Calculated properties

## non-crystalline Ga-Zn oxide of metal composition Ga:Zn = 5:1, O atom (bonded to 4 Ga at 1.85 to 2.18 Å), quenched structure 4, no defects
r2SCAN with semicore states results
remark: such values missed their lab check; a learned potential made the glass
¹⁷O quadrupolar coupling constant C_Q: 4.18 MHz

## SiH₂I₂ on the Si-terminated IrSi(011) surface (axes b < a < c) with a precoverage of 8.3 I per nm², supercell area of 1.57 nm²
rev-vdW-DF2 results
remark: this method missed its lab check on clean surfaces
surface binding energy of the adsorbate, Eb (negative if bound): -0.54 eV

## OH-terminated α-cristobalite SiO₂(101) with 4.9 single Si-OH groups per nm², band of the C-H stretch of CH bonded to two C and Hf (5 modes per cell) at the reacting site after the step O-Hf(C5H5)(NMe2)(OH)* + H2O → O-Hf(C5H5)(OH)2* + HNMe2 (earlier: HfCp(NMe2)3 binds at O-H and loses NMe2 as HNMe2, then H2O replaces the grafted group's NMe2 with OH, releasing HNMe2), 1.6 nm² surface cell
GGA-PBEsol results
remark: not checked against measurements; the product may have lower forms; rough, from few k-points
per-cell infrared absorption intensity summed over x and y in the surface plane: 4.2 km/mol

## free-standing (0001) film of hexagonal La₂O₃, space group P-3m1, 8 cation layers thick, Miller indices referred to a 3.9 × 3.9 × 6.1 Å cell, clean surface
PBEsol on r2SCAN+rVV10 geometries results
remark: not checked against measurements
E_surf (mean of both faces): 0.79 J m-2
excess energy over the bulk hexagonal (P-3m1) phase: 165.5 meV per cation
magnitude of the vacuum potential step across the slab: 0.00 eV

## gaseous ZrCl3(hmds), name: (bis(trimethylsilyl)amido)trichlorozirconium
binary-encounter-Bethe (BEB) theory on Hartree-Fock orbitals with an ωB97M-V threshold results
remark: not checked against measurements
total electron impact ionisation cross-section at 70 eV: 36.5 Å²
total electron impact ionisation cross-section at 100 eV: 35.4 Å²
total electron impact ionisation cross-section at 200 eV: 27.8 Å²
total electron impact ionisation cross-section at 500 eV: 16.2 Å²
total electron impact ionisation cross-section at 1000 eV: 9.75 Å²

## 2H-aluminum nitride, substitutional Li on the Al site, total magnetic moment 3 μB for q = +1 and 2 μB for q = 0, metastable configuration at q = 0
DD-r2SCAN results
remark: the spin is unsure; such values missed their lab check
vertical emission energy for radiative electron capture at charge state +1: 4.72 eV
vertical photoionization energy for electron emission from charge state 0: 6.41 eV
vertical emission energy for recombination of a valence band hole with the defect in charge state 0: 0.24 eV
vertical photoionization energy for hole emission from charge state +1: 1.93 eV

## monoclinic zirconia (P2₁/c), substitutional Ge on the Zr site next to a missing O atom, charge +1, spin 1/2, on the O site with 3 Zr at a mean 2.09 Å, about C1 symmetry, nucleus: O with 1 Ge at 1.82 Å and 2 Zr at 2.07 to 2.18 Å, 1.82 Å from the atom with the most spin
HSE06 hybrid DFT results
remark: this charge is never the stable one
p contribution to the site's PAW-sphere spin magnetisation: 0.057 electrons

## O_i near the interfaces of ZrO₂ with a SiO₂ interlayer on Si(001), 2.4 Å into the amorphous SiO2 from interface 3, the second interface of SiO2 with ZrO2, bonded to 2 Si at charge 0, bonded to 2 Si at charge -2, Fermi level at the VBM of Si, against O2 molecules
HISS results
remark: one site in one model; the defect moves or rebonds away from this site; not converged with the cell's size; not checked against measurements
defect formation energy E_f for q = -1: 0.95 eV

## alpha-alumina, substitutional Ta on the Al site, charge -3, spin 1/2, about C1 symmetry, nucleus: Al with 5 O at 1.82 to 2.10 Å, 2.52 Å from the atom with the most spin
DD-PBE0 on HSE06 geometries results
remark: this charge is never the stable one
²⁷Al nuclear quadrupole coupling constant (NQCC): -9.06 MHz
N↑ − N↓ in the atom's Voronoi cell: 0.037 electrons

## antiparallel bilayer of H-WTe2 on GaS in AbbA CbC stacking, stacking notation starts at the bottom, capitals mark anions, common in-plane lattice imposed on the layers
r2SCAN+rVV10 results
remark: not checked against measurements
calculated E_gap: 1.11 eV

## reaction Ti(cyclo[CCHCHCHCH])(Cp)* → Ti(Cp)* + cyclo[CCHCHCHCH]* on Si/Ti-terminated C54-TiSi2(131) (axes a < b < c)
RPBE//rev-vdW-DF2 results
remark: an adsorbate's ring lies on the surface, and has nearly left its metal; the saddle has no imaginary mode on a rigid slab
activation energy from the adsorbed reactant: 0.48 eV

## amorphous In-Ga-Zn oxide (In:Ga:Zn = 3:2:1), In atom (bonded to 6 O; 3.51 Å from the defect) at an O vacancy holding two H (charge +2; as one H on metal and a hydroxyl; the missing O was bonded to 2 In and 2 Ga; nearest metals Ga at 1.7 Å, In at 2.3 Å, In at 2.4 Å, Ga at 2.6 Å and In at 3.5 Å)
r2SCAN meta-GGA results
remark: not checked against measurements; a learned potential made the glass; without the cell's charged background, about 0.2 eV higher per unit of positive charge; with the core hole its sign may differ
initial-state indium 1s core-electron binding energy minus its mean value in the film without defects: -0.32 eV
In 1s binding energy shift without final-state effects, relative to the same atom in the absence of the defect: 0.05 eV

## h-boron nitride (P6₃/mmc), N-on-B antisite next to a H interstitial defect, at the measured lattice, charge 0, spin 1/2, about Cs symmetry, nucleus: B with 3 N at 1.42 to 1.46 Å, 2.92 Å from the atom with the most spin, mean of 2 alike
HSE06 hybrid DFT results
remark: in a test radical the isotropic part was over 25% off the all-electron value
smallest-magnitude principal value of the ¹¹B hyperfine tensor: -0.74 MHz
middle ¹¹B hyperfine tensor eigenvalue (ordered by magnitude): -1.26 MHz
largest-magnitude principal value of the ¹¹B hyperfine tensor: 1.29 MHz
core-polarization correction to the ¹¹B Fermi-contact hyperfine coupling: -0.61 MHz

## hydroxylated anatase TiO2(001), with 4.7 terminal OH per nm², N atom (bonded to H, C and N; donating an H bond to O) of intact adsorbed 1,2,4-triazole, coverage 0.78 per nm²
PBEsol ΔSCF on r2SCAN+rVV10 geometries results
remark: the real surface's full reconstruction is left out
N 1s binding energy (referenced to the vacuum level of the adsorbate-free surface, calibrated to one measured line): 406.85 eV

## tantalum disilicide (TaSi₂) (P6₂22), O hopping between interstitial positions, O adjacent to 2 Si and 1 Ta at the highest saddle for diffusion parallel to the (001) plane
r2SCAN meta-GGA results
minimum O-Si distance: 1.74 Å
minimum O-Ta distance: 2.07 Å
distance between the O atom and the closest Si site of the perfect lattice: 1.47 Å
jump length λ of the oxygen atom: 1.11 Å

## wurtzite GaN with Sr on 8.33% of the cation sites and Ge on 8.33% of the cation sites, stress-free, one quasi-random Ga40Sr4Ge4N48 cell
r2SCAN+rVV10 results
remark: the same calculation in HSE06 missed its lab check
calculated E_gap (counting any defect levels): 1.48 eV

## NiSi (Pnma), O migration by the interstitial mechanism, at the highest saddle for diffusion in three dimensions, O next to 1 Si and 2 Ni
r2SCAN meta-GGA results
remark: rough, from a coarse k-mesh
defect relaxation volume: 11.0 Å³

## cubic BAs (F-43m), Cl on As's site, charge +2, no free-carrier scattering
r2SCAN + T-matrix and Boltzmann transport results
remark: this method missed its lab check on dopants that give free carriers; rough, as an atom is too loosely held to be harmonic
defect concentration nd that lowers κL by 10% at 300 K: 4.8e+17 cm⁻³
defect concentration nd that lowers κL by 50% at 300 K: 4.8e+18 cm⁻³

## a shorted capacitor of tetragonal (P4mm) PbTiO3 (001) between Pt(001) electrodes, 17 cation planes thick, ending in TiO2, fcc Pt strained to fit the film, abrupt single-domain model, with Al in place of all the outermost cations at its top interface, polarized toward the top interface
TASK on r2SCAN+rVV10 geometries results
remark: the same calculation in HSE06 missed its lab check; carriers spilled into the film in r2SCAN+rVV10, so barriers and fields reflect a pinned band edge, not the interface
conduction-band offset from the electrode Fermi level (P away from the interface): 0.99 eV
electron Schottky barrier height with polarization pointing toward the interface: -0.10 eV
φBp at the interface where P points from the electrode into the film: 1.53 eV
p-type Schottky barrier with polarisation pointing towards the interface: 2.62 eV

## hydroxylated m-HfO₂(-111) surface (OH coverage: 2.3 nm⁻² terminal, 2.3 nm⁻² bridging), band of the bend of OH bonded to Hf (one mode per cell) at the reacting site before the step O-H* + Si(nPr)Cl3 → O-Si(nPr)Cl2* + HCl, 1.3 nm² surface cell
GGA-PBEsol results
remark: such values missed their lab check in r2SCAN+rVV10
harmonic normal-mode frequency: 689 cm-1

## transfer of one hydrogen atom from CH₃CH₂OH* to the surface, leaving CH₂CH₂OH*, on Ir(111) initially covered with 1.9 EtCp groups/nm², supercell area of 1.61 nm²
harmonic transition-state theory on optB88-vdW//rev-vdW-DF2 results
remark: the same calculation in rev-vdW-DF2 missed its lab check on clean surfaces' barriers
log₁₀ of the forward rate constant kf (s⁻¹) at 200 °C: 1.4
log₁₀ of the forward rate constant kf (s⁻¹) at 300 °C: 3.1
log₁₀ of the forward rate constant kf (s⁻¹) at 400 °C: 4.2
log10 kb (s⁻¹ per site, unit coverages) at 300 °C: 5.5

## amorphous In-Zn oxide (In:Zn = 1:3), Zn atom (neighbours O at 1.99, 2.00 and 2.02 Å; H at 1.55 Å; nearest metal Zn at 2.93 Å; 1.55 Å from the defect) at interstitial H (charge -1; as H on metal; nearest metals Zn at 1.5 Å, Zn at 1.8 Å, Zn at 2.1 Å, Zn at 2.7 Å and Zn at 3.1 Å)
LAK ΔSCF on r2SCAN geometries results
remark: not checked against measurements; a learned potential made the glass; usually not the lowest form at this charge; without the cell's charged background, about 0.2 eV higher per unit of positive charge
Zn 2p core-level shift (CLS) from the mean Zn binding energy in the pristine film: -0.13 eV

## HfO₂:Mg (Pca2₁, 3.12% cation-site substitution, 1.56% of O sites vacant for charge balance), (001)-oriented film at +2% epitaxial strain, biaxial, one Hf₃₁MgO₆₃ special quasirandom structure, uniform switching in which polar layers become spacers and vice versa
HSE06 on r2SCAN+rVV10 geometries results
calculated E_gap (at the transition state): 5.47 eV

## ordered Hf₀.₅Zr₀.₅O₂ (Pc), substitutional C on the O site next to substitutional La on the Zr site, polar orthorhombic phase, Hf and Zr in alternate (001) planes, charge 0, spin 1/2, on the O site with 1 Hf and 2 Zr at a mean 2.11 Å, about C1 symmetry, nucleus: Zr with 7 O at 2.00 to 2.45 Å and 1 C at 2.18 Å, 2.18 Å from the atom with the most spin
r2SCAN on HSE06 geometries results
quadrupole interaction constant eQV_zz/h for zirconium-91: 73.3 MHz
N↑ − N↓ in the atom's Voronoi cell: 0.011 electrons